Calculated properties

elementary step CH3OH* → CH2OH* + H* on EtCp-covered Ir(211) (1.6 EtCp nm⁻²), 1.82 nm² surface supercell by RPBE//rev-vdW-DF2 (remark: not checked against measurements) → ΔE of reaction with adsorbates at infinite separation -0.60 eV
amorphous InGaZnO4, O atom (bonded to 2 In and 2 Zn; 1.89 Å from the defect) at an O vacancy (charge +2; the missing O was bonded to 1 In, 1 Ga and 2 Zn; nearest metals Zn at 1.9 Å, Ga at 2.0 Å, Zn at 2.4 Å, In at 2.5 Å and Ga at 3.2 Å) by r2SCAN (remark: not checked against measurements; a learned potential made the glass; without the cell's charged background, about 0.2 eV higher per unit of positive charge; with the core hole its sign may differ) → initial-state contribution to the O 1s binding energy shift from the average over O atoms in the defect-free film 0.29 eV, defect-induced initial-state shift in the O 1s binding energy of the same atom 0.53 eV
argutite (GeO2), V_O–V_O complex, charge +1, spin 1/2, about C2h symmetry, nucleus: O with 3 Ge at 1.86 to 1.87 Å, 1.86 Å from the atom with the most spin, mean of 2 alike by r2SCAN on HSE06 geometries (remark: in a test radical the isotropic part was over 25% off the all-electron value) → ¹⁷O isotropic hyperfine coupling constant -45.6 MHz, axial component of the ¹⁷O hyperfine tensor, (A∥ − A_iso)/2 -7.07 MHz
regular La-O bond near the a-La2O3/a-SiO2 interface, 0.1 Å into the amorphous SiO2 from interface 1, total charge 0, reaction: La-O + H2O → La-OH + H-O by RPBE (remark: one path at one site in one model; the bonds that change differ from those named; an end point may not be fully relaxed; not checked against measurements) → formation energy of the initial state from the neutral site and gas-phase H2O 0.01 eV, E_TS − E(site⁰) − E(H2O, gas) 2.56 eV, E_FS relative to neutral site + H2O(g) 2.44 eV
the gas-phase protolysis TiBr4 + CH3SH → Ti(CH3S)Br3 + HBr by CCSD(T)//ωB97X-D3(BJ) (remark: the same calculation in ωB97M-V missed its lab check on transition metals' reaction enthalpies) → enthalpy change from reactants to products at 298 K 42.0 kJ mol⁻¹
regular C-C bond with added NH near the interface of SiO2 on the polar faces of 4H-SiC (model 4), distance from interface 1 1.1 Å, within 4H-SiC, (0001) Si-face in contact with SiO2 by HSE06 (remark: one site in one model; the defect moves or rebonds away from this site; a lower structure may be missing; not checked against measurements) → binding energy (positive if bound) relative to a free NH radical, charge +2 before and after 3.69 eV
cubic AlRh in Pm-3m, No. 221, randomly distributed substitutional F on Rh sites, concentration 12% on the rhodium sublattice, 6.1 per 100 sites overall by PBEsol (remark: many defects may have changed form on relaxing) → r.m.s. atomic displacement √⟨u²⟩ relative to the lattice sites 0.29 Å, largest principal lattice strain in any cell vs. the perfect crystal at the same volume (±2 points) 0.6 %
reaction Ru(C6H6)(tmm)* → Ru(C6H6)* + tmm* on Ru(0001) precovered with 7.5 NH per nm², 1.59 nm² cell, tmm: trimethylenemethane by harmonic transition-state theory on r2SCAN+rVV10//rev-vdW-DF2 (remark: the same calculation in rev-vdW-DF2 missed its lab check on clean surfaces' barriers; the layer has a lower arrangement that the search missed; the barrier may be too high, as the path starts above the reactants' lowest state; may be too fast, as any rise to the separated fragments isn't counted) → 200 °C forward rate constant, log10(k/s⁻¹) -9.8, 300 °C forward rate constant, log10(k/s⁻¹) -6.0, 400 °C forward rate constant, log10(k/s⁻¹) -3.4, log10 of the unblocked reaction probability per gas-surface encounter at 300 °C (no blocking by the layer) -11.3
hexagonal Zr in P63/mmc, No. 194, vacancy-mediated Li diffusion, on the Zr sublattice, in a pair with one Zr vacancy by PBEsol on r2SCAN geometries (remark: not checked against measurements) → migration barrier within the (001) plane 0.54 eV, upper limit on the migration energy for diffusion in all three dimensions 0.68 eV, highest saddle-point energy for solute jumps, relative to the most stable solute–vacancy pair 0.54 eV, impurity–vacancy binding energy (positive if attractive) 0.06 eV
m-ZrO2, Ge_Zr–Si_Zr complex, charge -1, spin 1/2, about C1 symmetry, nucleus: Si with 4 O at 1.65 to 1.71 Å, part of the defect, 3.95 Å from the atom with the most spin by HSE06 (remark: this charge is never the stable one; the isotropic part lacks core polarization) → ²⁹Si HFC A_xx (principal value of smallest magnitude) -2.30 MHz, ²⁹Si A-tensor principal component of second-largest magnitude -2.91 MHz, silicon-29 hyperfine interaction along the principal axis of strongest coupling -3.03 MHz
amorphous In-Ga-Zn-O (In:Ga:Zn = 2:3:1), Zn atom (bonded to 4 O at 1.90 to 2.19 Å), undefected host, quenched structure no. 6 by r2SCAN with semicore states (remark: such values missed their lab check; a learned potential made the glass) → ⁶⁷Zn C_Q 30.6 MHz
Ge-Ge bond oxidation of GeH(GeH3)(OH)-GeH3 (germanium cluster model) by peracetic acid with HF in aqueous solution, microsolvated by 3 additional waters, 1 M etchant with its components preassociated, oxidation via a stepwise route by ωB97M-V/C-PCM//B3LYP-D4 (remark: this method missed its lab check; B3LYP-D4 and ωB97M-V disagree, so the saddle may be misplaced; probably too high, as this functional overestimates saddles with a long O-O bond; ωB97M-V's barriers for Ge and SiGe are far above those from measured etch rates) → ΔG‡ at 25 °C (maximum rise in G from the reactants or any prior minimum) 120.0 kJ mol⁻¹, base-10 logarithm of the per-bond Eyring rate in s⁻¹ at 25 °C and a pre-associated etchant concentration of 1 mol L⁻¹ -8.2
(100) surface of HfF4, reaction Hf(OH)* + 3 F* → Hf vacancy + HfF3(OH)(g) at a top Hf atom (originally bonded to 6 F), surface unit cell of 1.52 nm² by ωB97M-V//r2SCAN+rVV10 (remark: not checked against measurements) → energy to desorb the etch product 3.96 eV
orthorhombic Hf0.5Zr0.5O2 MIM structure with W(001) electrodes, O atom (bonded to 2 Hf at 2.12 to 2.26 Å and 2 Zr at 2.17 to 2.23 Å; 3.6 Å from the defect's centre; 4.1 Å into the orthorhombic Hf0.5Zr0.5O2 from the electrode's outer plane that the polarization points towards) at interstitial H (1.4 Å outside the electrode's outer plane that the polarization points towards) in a stack by r2SCAN ΔSCF (remark: atoms' shifts narrowly missed their lab check; one small model of the interface; the shift's zero is unsure by a few tenths of an eV) → oxygen 1s binding-energy shift relative to the mean line of defect-free orthorhombic Hf0.5Zr0.5O2 atoms 3 to 5.5 Å from the metal 0.20 eV
H/Si(100)-(2×1) (1 ML, one H per dimer atom), surface Si atom (bonded to H and 2 Si, and to O of the adsorbate; level with the adsorbate-free surface's top heavy atom) beside reacted MoOCl4 (split into Cl4Mo (on H) and O (on Si)), coverage 0.85 × 10¹⁴ cm⁻² by PBEsol ΔSCF on r2SCAN+rVV10 geometries (remark: its lab check passed, but had no case like this; other products may be lower) → BE(Si 2p3/2) relative to E_vac of the surface prior to adsorption (single-line experimental calibration) 105.23 eV, binding energy offset of the silicon 2p3/2 photoemission peak from the substrate's own peak 1.24 eV
near-interface Si dangling bond with three O neighbours in SiO2/Si(001) (model 2), 2.6 Å into the amorphous SiO2 from interface 1, total charge 0, reaction: Si• + NH3 → Si-NH2 + H by r2SCAN (remark: one path at one site in one model; the bonds that change differ from those named; the released atom ends up bonded, not free; only one step of a longer route, starting from an intermediate; not checked against measurements) → transition-state energy relative to the isolated neutral dangling bond and gas-phase NH3 0.01 eV, FS energy referenced to the separated reactants, neutral dangling bond and gas-phase NH3 -0.89 eV
amorphous In-Ga oxide (In:Ga = 2:1), O atom (neighbours In at 2.10 Å (which has 5 O), In at 2.12 Å (6 O), In at 2.13 Å (5 O), In at 2.56 Å (6 O); 2.59 Å from the defect) at interstitial H (charge -1; as H on metal; nearest metals Ga at 1.5 Å, In at 2.5 Å, Ga at 2.6 Å, Ga at 3.1 Å and In at 3.4 Å) by HSE06 ΔSCF on r2SCAN geometries (remark: not checked against measurements; a learned potential made the glass; usually not the lowest form at this charge; includes a lasting rearrangement of the glass; without the cell's charged background, about 0.2 eV higher per unit of positive charge) → O 1s core-level binding energy shift relative to the O average in the defect-free film -0.38 eV
an adlayer of SiF on Rh(100), 1.16 nm² cell by RPBE//rev-vdW-DF2 (remark: lies above a mixture of thinner and denser layers in rev-vdW-DF2) → mean energy of formation per adspecies at a surface density of 2.6 nm⁻², relative to HF(g), SiH4(g) and H2(g) -3.30 eV
bare In0.5Ga0.5As(110), surface In atom (bonded to 3 As, and to F of the adsorbate; 0.4 Å below the adsorbate-free surface's top heavy atom) beside reacted NF3 (split into F2N (on As) and F (on Ga and In)), coverage 0.69 per nm² by r2SCAN ΔSCF on r2SCAN+rVV10 geometries (remark: its lab check passed, but had no case like this; the alloy is an ordered stand-in; its calibration, in a metal, may not carry over; other products may be lower) → BE(In 3d5/2) relative to E_vac of the surface prior to adsorption (single-line experimental calibration) 449.34 eV
a single Pt adatom on Cu(100) under 1.5% of biaxial compression by r2SCAN+rVV10 → d(ad–Cu), shortest, most stable site 2.44 Å, adsorption height at the most stable site, measured from the clean surface's topmost atom 1.69 Å, Bader charge in the most favourable adsorption site -0.55 e, magnitude of the adatom's Hirshfeld magnetic moment (spin only) at the lowest-energy site 0.00 μB
AlI3 adsorbed on Al/Ni-terminated NiAl(110) precovered with 7.5 Cl per nm², 0.94 nm² cell by rev-vdW-DF2 (remark: this method missed its lab check on clean surfaces; it may split as it lands) → adsorption energy E_ads (negative = bound) -1.20 eV
aqueous cleavage of the Ga-N bond of GaF2(H2O)-NHGa(OH)2(H2O) (a cluster model of GaN) by H2O2 (keeping its O-O bond), 3 additional explicit H₂O, etchant at 1 mol L⁻¹, path starting with binding of the new group at the metal center by ωB97M-V/C-PCM//B3LYP-D4 (remark: this method missed its lab check; the change with temperature is unreliable; the metal has fewer neighbors than in many solids, so may react far more easily than its film; the metal may hold too few waters; ωB97M-V's barriers on metals are below measured ones; forms with a further bridge, which can be much lower, were left out) → log10 k (Eyring, per bond, k in s⁻¹, 80 °C, 1 M etchant) 2.0
gaseous ZrCl3(O2CH), name: trichloro(formato)zirconium by binary-encounter-Bethe (BEB) theory on G0W0 levels//ωB97X-D3(BJ) (remark: not checked against measurements) → 12 eV total electron ionisation (EI) cross-section 0.0449 Å², 15 eV total electron ionisation (EI) cross-section 2.12 Å², 20 eV total electron ionisation (EI) cross-section 6.33 Å², 30 eV total electron ionisation (EI) cross-section 12.3 Å², 50 eV total electron ionisation (EI) cross-section 17.3 Å², 70 eV total electron ionisation (EI) cross-section 18.6 Å²
ZrHfO4 in Pc, No. 7, La_Hf–Ti_Hf complex, polar orthorhombic phase, Hf and Zr in alternate (001) planes, charge -1, atom: O with 1 Ti at 1.81 Å, 1 Zr at 2.22 Å and 1 La at 2.44 Å, 1.8 Å from the defect by r2SCAN → net Bader charge on O in the ground state -1.21 e, Δq_Bader(O) relative to the pristine bulk 0.11 e